Computed values

| crystal | symmetry | method | result | measured |
|---|---|---|---|---|
| CuTaO3 | R-3 | r2SCAN+U | density 8.27 g/cm³; energy above competing phases 102 meV/atom | - |
| orthorhombic CaInSb | Cmcm, no. 63 | r2SCAN+rVV10 | density 4.99 g/cm³; energy above competing phases -11 meV/atom; cohesive energy 3.34 eV/atom; states at Fermi level 0.06 per eV per atom | - |
| rock-salt LaS | Fm-3m, no. 225 | r2SCAN | density 5.56 g/cm³; energy above competing phases -132 meV/atom; cohesive energy 5.88 eV/atom; states at Fermi level 0.59 per eV per atom | density 5.75 g/cm³ (cubic), cohesive energy 281.16 kcal/mol |
| La3AlO6 | Cmc21 | r2SCAN+rVV10 | density 5.82 g/cm³; energy above competing phases 44 meV/atom; cohesive energy 7.03 eV/atom | - |
| tetragonal Tm3Ir2Cd | P4/mmm, no. 123 | r2SCAN | density 13.34 g/cm³; energy above competing phases 3 meV/atom; states at Fermi level 0.52 per eV per atom | - |
| Sc17TiIr6O36 | P1 | r2SCAN | density 6.02 g/cm³; energy above competing phases 103 meV/atom; cohesive energy 6.63 eV/atom | - |
| Ba2CdO3 | Immm | r2SCAN | density 6.39 g/cm³; energy above competing phases 65 meV/atom; cohesive energy 4.50 eV/atom | - |
| triclinic Ca16GeV15O48 | P-1, no. 2 | r2SCAN+U | density 4.34 g/cm³; energy above competing phases 8 meV/atom | - |
| monoclinic KSi2P3 | C2/c, no. 15 | r2SCAN | density 2.30 g/cm³; energy above competing phases -81 meV/atom; cohesive energy 3.83 eV/atom | - |
| orthorhombic PrYO3 | Pnma, no. 62 | r2SCAN | density 6.12 g/cm³; energy above competing phases 26 meV/atom | - |
| monoclinic YTiNbO6 | P21/c, no. 14 | r2SCAN | density 5.12 g/cm³; energy above competing phases 7 meV/atom; cohesive energy 7.00 eV/atom | - |
| monoclinic La24Al7RhO48 | Cm, no. 8 | HSE06 | density 5.86 g/cm³; energy above competing phases 45 meV/atom | - |
| tetragonal Sc3S4 | I4/mmm, no. 139 | r2SCAN | density 3.17 g/cm³; energy above competing phases 49 meV/atom; cohesive energy 5.58 eV/atom; states at Fermi level 0.26 per eV per atom | - |
| monoclinic Pb7MnGa16Te16Se16 | C2, no. 5 | HSEsol | density 6.12 g/cm³; energy above competing phases 43 meV/atom | - |
| tetragonal Ni4Pt4Ga | I4/mmm, no. 139 | r2SCAN | density 15.30 g/cm³; energy above competing phases 13 meV/atom; cohesive energy 5.17 eV/atom; states at Fermi level 0.69 per eV per atom | - |
| tetragonal Y3RuCu2 | P4/mmm, no. 123 | r2SCAN | density 6.71 g/cm³; energy above competing phases 6 meV/atom; cohesive energy 4.69 eV/atom; states at Fermi level 0.57 per eV per atom | - |
| AgIn5O8 | F-43m | r2SCAN+rVV10 | density 6.99 g/cm³; energy above competing phases 116 meV/atom; cohesive energy 4.41 eV/atom; states at Fermi level 0.14 per eV per atom | - |
| triclinic WHg7As16 | P1, no. 1 | r2SCAN | density 7.16 g/cm³; energy above competing phases 179 meV/atom; cohesive energy 2.21 eV/atom; states at Fermi level 0.19 per eV per atom | - |
| ZnMn23F48 | P1 | r2SCAN+U | density 4.02 g/cm³; energy above competing phases 0 meV/atom | - |
| Ta2Pt3S8 | Pbam | r2SCAN | density 7.44 g/cm³; energy above competing phases -22 meV/atom; cohesive energy 5.23 eV/atom | - |
| CdTi4N3 | P63/mmc | LDA | density 6.39 g/cm³; energy above competing phases 28 meV/atom; states at Fermi level 0.57 per eV per atom | - |
| monoclinic Ag8Al8OS15 | C2, no. 5 | r2SCAN | density 3.96 g/cm³; energy above competing phases 36 meV/atom; cohesive energy 4.06 eV/atom | - |
| Zn24NbV15O64 | Cm | r2SCAN | density 4.95 g/cm³; energy above competing phases 5 meV/atom; cohesive energy 4.98 eV/atom | - |
| orthorhombic Ba4Ce2O7 | Cmce, no. 64 | r2SCAN | density 5.69 g/cm³; energy above competing phases 60 meV/atom; cohesive energy 5.83 eV/atom | - |